First-principles data

| compound | case | functional | remark | lower end of the estimated range of log10 of the WC(0001) versus SiOCH uptake-rate ratio at 250 °C | lower end of the estimated range of log10 of the WC(0001) versus SiOCH uptake-rate ratio at 350 °C | upper bound of the log10 uptake-rate ratio of WC(0001) to SiOCH at 250 °C | upper bound of the log10 uptake-rate ratio of WC(0001) to SiOCH at 350 °C |
|---|---|---|---|---|---|---|---|
| bare WC(0001), ending in W versus methylated amorphous SiO2 (a model of SiOCH), with 2.8 Si-CH3 and 1.4 OH per nm² | initial uptake of tricarbonyl(2,3-dimethylbutadiene)ruthenium with no inhibitor, precursor at 10 Pa | transition-state theory on r2SCAN+rVV10 (no better than guessing on published processes) | this method missed its lab check on sticking probabilities; first steps on ideal surfaces, not a film's selectivity; one patch of a glass that a learned potential made; the limits are for a further step that takes 1 s or no time; the slab may have a lower form; this approach missed its lab check on selectivity; uptake on SiOCH may be too low; uptake on WC(0001) may be too high | 12.0 | 11.1 | 13.6 | 13.7 |